Calculated properties

anatase TiO₂ (space group I4₁/amd, No. 141), N(O), overall spin moment 1 μB when the defect charge is +2, 0 μB when it is +1, metastable arrangement when it is +2 by r2SCAN + one-dimensional multiphonon theory with HSE06 coupling (remark: one charge is never the lowest (negative U); other routes probably dominate; such values missed their lab check badly, and real capture can be far faster) → direct NMP electron capture cross section, 300 K, charge state +2 6.3e-17 cm²
wurtzite GaN (space group P63mc), Zn on Ga's site next to a vacancy of Ga, net spin 1 μB at charge +1 and 0 μB at charge 0 by HISS + one-dimensional multiphonon theory with HSE06 coupling (remark: the same atoms are lower as another defect; from an extrapolated curve; such values missed their lab check badly, and real capture can be far faster) → direct non-radiative multiphonon capture cross-section for holes at 300 K, defect initially in charge state 0 3.4e-17 cm²
β-Ga2O3 (space group C2/m), Ti on Ga's site next to a vacancy of O, on the Ga site with 6 O neighbours at a mean 2.00 Å and the O site with 4 Ga neighbours at a mean 2.01 Å, net spin 0 μB at charge +3 and 1 μB at charge +2 by HISS + one-dimensional multiphonon theory with HSE06 coupling (remark: one charge is never the lowest (negative U); the pair isn't bound at some charges; from an extrapolated curve; other routes probably dominate; such values missed their lab check badly, and real capture can be far faster) → direct NMP electron capture cross section, 300 K, charge state +3 3.7e-19 cm²
wurtzite AlN (space group P63mc), Au on Al's site, net spin 3 μB at charge +1 and 2 μB at charge 0 by r2SCAN + one-dimensional multiphonon theory with HSE06 coupling (remark: other routes probably dominate; depends on where the coupling is taken; such values missed their lab check badly, and real capture can be far faster) → direct non-radiative multiphonon capture cross-section for holes at 300 K, defect initially in charge state 0 2.8e-17 cm²
cassiterite (SnO₂), Mo(Sn), spin state with total moment 1 μB for defect charge +1 and 2 μB for defect charge 0 by r2SCAN + one-dimensional multiphonon theory with HSE06 coupling (remark: one charge would lose its carrier to a band; other routes probably dominate; depends on where the coupling is taken; such values missed their lab check badly, and real capture can be far faster) → direct non-radiative multiphonon capture cross-section for holes at 300 K, defect initially in charge state 0 6.1e-20 cm²
alpha-Al₂O₃, (Hᵢ–Si(Al)) defect complex, spin state with total moment 0 μB for defect charge +2 and 1 μB for defect charge +1 by r2SCAN + one-dimensional multiphonon theory with HSE06 coupling (remark: it has rearranged away from the named sites; one charge is never the lowest (negative U); the pair isn't bound at some charges; one vibration describes it poorly; from an extrapolated curve; other routes probably dominate; such values missed their lab check badly, and real capture can be far faster) → direct NMP electron capture cross section, 300 K, charge state +2 6.3e-17 cm²
CuAu-I ordered InGaAs₂ (space group P-4m2, No. 115), Pd(Ga), spin state with total moment 0 μB for defect charge +1 and 1 μB for defect charge 0 by r2SCAN + one-dimensional multiphonon theory with HSE06 coupling (remark: from an extrapolated curve; other routes probably dominate; such values missed their lab check badly, and real capture can be far faster) → direct NMP electron capture cross section, 300 K, charge state +1 2e-21 cm²
hexagonal La2O3 (space group P-3m1), vanadium (V, which isn't a vacancy) on La's site, net spin 2 μB at charge 0 and 3 μB at charge -1 by r2SCAN + one-dimensional multiphonon theory with HSE06 coupling (remark: one vibration describes it poorly; from an extrapolated curve; other routes probably dominate; such values missed their lab check badly, and real capture can be far faster) → direct NMP electron capture cross section, 300 K, charge state 0 7.9e-20 cm²
zincblende ZnSe (space group F-43m, No. 216), Hᵢ, spin state with total moment 1 μB for defect charge 0 and 0 μB for defect charge -1 by r2SCAN + one-dimensional multiphonon theory with HSE06 coupling (remark: one charge is never the lowest (negative U); one vibration describes it poorly; from an extrapolated curve; other routes probably dominate; near or past the s-wave limit, so it only shows fast capture; such values missed their lab check badly, and real capture can be far faster) → direct non-radiative multiphonon capture cross-section for holes at 300 K, defect initially in charge state -1 5.5e-14 cm²
bixbyite In₂O₃, (V(In)–Mo(In)) defect complex, first In site 6-coordinate by O, mean 2.18 Å, second In site 6-coordinate by O, mean 2.19 Å, spin-only moments 1 μB (charge +1) and 0 μB (charge 0) by DD-r2SCAN + one-dimensional multiphonon theory with HSE06 coupling (remark: one charge is never the lowest (negative U); the host also self-traps holes; from an extrapolated curve; such values missed their lab check badly, and real capture can be far faster) → direct non-radiative multiphonon capture cross-section for holes at 300 K, defect initially in charge state 0 1.2e-15 cm²
diamond cubic Si, (S(Si)–N(Si)) defect complex, spin state with total moment 0 μB for defect charge +1 and 1 μB for defect charge 0 by HISS + one-dimensional multiphonon theory with HSE06 coupling (remark: depends on the cell's size; other routes probably dominate; such values missed their lab check badly, and real capture can be far faster) → direct NMP electron capture cross section, 300 K, charge state +1 1.8e-14 cm²
monoclinic HfO2 (space group P21/c), vacancy of O next to interstitial H, on the O site with 3 Hf neighbours at a mean 2.08 Å, net spin 0 μB at charge +3 and 1 μB at charge +2 by DD-r2SCAN + one-dimensional multiphonon theory with HSE06 coupling (remark: one charge is never the lowest (negative U); the pair isn't bound at some charges; from an extrapolated curve; other routes probably dominate; such values missed their lab check badly, and real capture can be far faster) → direct NMP electron capture cross section, 300 K, charge state +3 3.4e-18 cm²